NaBaHgBi (F4̄3m), (110)-oriented surface, 5.7-Å-thick slab | r²SCAN+SOC | ionization potential (IP): 3.1 eV
Hf2S2SeTe (Pm) | r2SCAN (remark: doubtful: it includes the strain energy of another functional's geometry) | formation energy from the elements: -1.5 eV/atom
TaNbC (P3m1) | r2SCAN | lattice constant a: 3.123 Å | unit-cell parameter c: 4.963 Å
Ni₂Ge (P6₃/mmc) | r2SCAN | DOS near E_F (about ±0.4 eV): 0.547 states/eV per atom
PtAg₃Zn₄ (P4/mmm), (110)-oriented surface, 10.2-Å-thick slab | HSE06 | vacuum work function: 4.5 eV
CaAg₄Zn₂ (I4/mmm) | HISS | calculated E_gap: 0.0 eV
Y₄Ge₇ (P2₁), neutral Ge vacancy (site 3 of 4), supercell of 44 atoms, under yttrium-rich conditions | PET-MAD-S 1.6 (machine-learned potential) (remark: doubtful) | E_f: -1.3 eV
Zr₄CrZn₃ (P4/mmm), (110)-oriented surface, 9.3-Å-thick slab | LDA | vacuum work function: 3.6 eV